Simulation summary

Task: estimate the DFT (r2SCAN) result for CaScPu2O8 [Pmmn, #59].
Answer: electron effective mass 18.00 m_e

Task: estimate the hybrid DFT (HSE06) result for CmHTe [P-6m2].
Answer: calculated lowest direct bandgap 2.42 eV and calculated band gap with SOC 1.96 eV

Q: What does DFT (r2SCAN) give for ordered Mg0.5Hg0.5S [Cm, #8]?
A: The m*_DOS (electrons) is 0.24 m_e, the effective density of states in the conduction band at room temperature is 3e+18 cm^-3, the spacing of the two lowest CBs is 2.69 eV, the hole effective mass is 1.5 m_e, the m_h* (DOS) is 3.9 m_e and the N_v at room temperature is 1.9e+20 cm^-3.

Q: What does r²SCAN+rVV10 give for Cs6H2Br3F [C2/m]?
A: The m*_DOS (electrons) is 0.63 m_e, the effective density of states in the conduction band at room temperature is 1.3e+19 cm^-3, the spacing of the two lowest CBs is 0.29 eV, the hole effective mass is 11 m_e, the m_h* (DOS) is 11 m_e and the N_v at room temperature is 9.4e+20 cm^-3.

Q: What does DFT (r2SCAN) give for Sc2TiIr3 [P4/mmm, #123]?
A: The real part of the relative permittivity at 633 nm is -1.7 and the optical dielectric constant (imaginary part, 633 nm) is 21.

Q: What does r²SCAN+U give for FePtO2 [R-3m]?
A: The second-order elastic constant C11 is 262 GPa, the second-order elastic constant C12 is 121 GPa, the second-order elastic constant C13 is 137 GPa, the second-order elastic constant C33 is 611 GPa, the second-order elastic constant C44 is 56.7 GPa and the second-order elastic constant C14 is -5.2 GPa.

Q: What does DFT (r2SCAN) give for Co2FeS4 [P4_122, #91]?
A: The Co–S nearest-neighbor distance is 2.21 Å and the Fe–S nearest-neighbor distance is 2.40 Å.

Task: estimate the DFT (r2SCAN) result for LiHgPu2O8 [Cmmm].
Answer: hole effective mass along the c axis 0.23 m_e and effective mass of holes in the a direction 6.1 m_e

Task: estimate the DFT (r2SCAN) result for Cs2Ba2PuO6 [C2/m, #12].
Answer: N_v at room temperature 7.8e+20 cm^-3, spacing between the uppermost valence band and the next one of like spin 0.77 eV and separation of the valence-band edges of the two spin channels 1.30 eV

Task: estimate the hybrid DFT (HSE06) result for Nd2NI3 [C2/m, #12] (remark: 4f levels left out).
Answer: calculated band gap E_g 2.09 eV

Task: estimate the DFT (r2SCAN) result for CuV2S4 [Fd-3m, #227].
Answer: L* value 64, CIE a* -1, CIELAB yellow-blue coordinate b* -6 and colour coordinate C* (CIELAB) 6

Q: What does DFT (r2SCAN) give for Y4RuCu2Zn [R-3m, #166]?
A: The ΔH_f is -0.31 eV per atom.